Simulation summary

At the DFT-r2SCAN level, monoclinic MnCaF$_6$ (0 1 0) (C2/m) (5.7 Å slab) (remark: doubtful: the result may have an error that comes from the set-up or the analysis) shows a largest spin moment on one atom of 2.486 μB.

At the DFT-PBEsol level, the (111) surface of Pu3Ga (Pm-3m) (7.7 Å film) (remark: not the ground state; doubtful: differences from other cells or methods may come from unequal k-meshes, smearings or other settings) shows a largest spin moment on one atom of 5.162 μB.

At the DFT-HSE06 level, a (100) film of Na3CrO4 (about 10 Å thick (on the ordered crystal's own axes), with Se for the outermost O) shows a largest spin moment on one atom of 0.945 μB.

According to PBEsol+SOC, tetragonal MnRbCl$_3$ (P4/mbm) (remark: not the ground state) has a largest spin moment on one atom of 4.456 μB and a largest orbital moment on one atom, in size of 0.002 μB. As measured, MnRbCl3 (phase not stated) has an ordered moment of 3.9 μB (for Mn, 4.2 K, from (100)+(003)+(101) magnetic lines, neutron diffraction).